At the HSEsol level, the (100) surface of In4GaP4As [Imm2] (4.1 Å film) shows a VBM depth below vacuum of 5.63 eV. At the r²SCAN level, Sc3RhGa3Si2 [P-62m, #189] shows an enthalpy of formation of -0.84 eV atom⁻¹. At the MACE-MPA-0 (machine-learned potential) level, CaZnO2 [Pmmn, #59] shows a V/N of 12.1 Å³/atom. At the PBEsol level, a neutral indium vacancy in a sheet of InSe2 (In-rich limit, 24-atom supercell) shows a defect formation energy of 3.20 eV. At the r²SCAN level, the (110) surface of Al2AsBi [I-42d] (10.6 Å film) shows an electron affinity (EA) of 4.23 eV. According to r²SCAN, a neutral oxygen vacancy in Zr5N5O2 [C2/m, #12] (36-atom supercell, referenced to the pure elements) has a defect formation energy of 6.36 eV. According to r²SCAN, silicon substituting for zinc in kesterite Cu2ZnGeS4 [I-4, #82] (on 1 of 5 sublattice sites) has a substitution energy of 2.99 eV. According to HSE06+D3(BJ), nitrogen at a substitutional site in black P [Cmce, #64] (on 1 of 24 sublattice sites) has a calculated widest band gap in the vicinity of the Fermi level of 0.565 eV and a calculated energy gap between occupied and unoccupied states of 0.565 eV. When undoped P (black, Cmce) is measured, the band gap is 0.34 eV (298 K, thermal gap). At the r2SCAN+SOC level, a neutral yttrium-on-zinc antisite defect in YScZnIn [F-43m, #216] (32-atom supercell, referenced to the pure elements) shows a defect formation energy of 1.29 eV. According to PBEsol, a neutral native arsenic interstitial in InGa5P5As [Cm, #8] (36-atom supercell, referenced to the pure elements) has a defect formation energy of 2.94 eV. According to rMS-RPBEl, SnGe4 [I41/a] (remark: doubtful: it includes the strain energy of another functional's geometry) has an enthalpy of formation of 0.03 eV atom⁻¹. According to PBEsol, a neutral strontium vacancy in BaSr2CrF8 [P-1, #2] (36 atoms/cell) has a net spin magnetic moment per cell of 10 Bohr magnetons and a maximum site-projected spin moment of 3.135 Bohr magnetons. According to vdW-DF-cx, a (110)-oriented TlInF3 surface [C2/m, #12] (d_slab = 4.2 Å) (remark: doubtful: it includes the strain energy of another functional's geometry) has a γ_surf of 0.32 J m⁻². At the r²SCAN level, a neutral Br interstitial in CsMgBr3 [P63/mmc] (30-atom cell) shows a calculated widest band gap in the vicinity of the Fermi level of 3.121 eV and a calculated energy gap between occupied and unoccupied states of 0.930 eV. According to LDA, Ga3Bi2SbSe6Te3 [P31m, #157] (remark: doubtful: it includes the strain energy of another functional's geometry) has an enthalpy of formation of -0.28 eV atom⁻¹. According to rVV10, Sn4GeS5Se5 [Cm] has a direction-averaged hole mass m_h (harmonic mean) of 0.652 m₀. At the PET-OMat-S (machine-learned potential) level, Mo12Co3Ir [Fm-3, #202] shows an enthalpy of formation of 0.02 eV atom⁻¹. According to HSE06, Sc2PbHfO6 [R3, #146] has a lattice parameter a of 5.546 Å and a c lattice constant of 14.66 Å. According to HSE06, the (100) surface of SrGeOSe2 [P212121] (7.0 Å film) has an average distance from each atom to its closest neighbor of 2.117 Å, an extent of the slab's atomic coordinates along the surface normal of 6.878 Å and a shortest interatomic distance of 1.705 Å. At the BEEF-vdW level, a neutral mercury vacancy in Cu2HgSnS2Se2 [C2, #5] (32-atom supercell, referenced to the pure elements) (remark: doubtful: it includes the strain energy of another functional's geometry) shows a defect formation energy of 0.34 eV. At the GW (G0W0 from r2SCAN) level, a neutral aluminum-on-indium antisite defect in InGaAl4Sb6 [Pm, #6] (48 atoms/cell) shows a calculated widest band gap in the vicinity of the Fermi level of 1.434 eV and a calculated energy gap between occupied and unoccupied states of 1.434 eV. At the PBEsol level, CaZnPH [R-3m] shows a Θ_D (elastic) of 490.4 K. At the r²SCAN level, a neutral tin-on-silicon antisite defect (site 2 of 3) in SnSi3 [C2/m, #12] (Si-rich limit, 32-atom supercell) shows a defect formation energy of -0.47 eV. At the MACE-MPA-0 (machine-learned potential) level, a (001)-oriented ScCr2Te4 surface [C2/m, #12] (d_slab = 12.2 Å) shows a γ_surf of 0.73 J m⁻².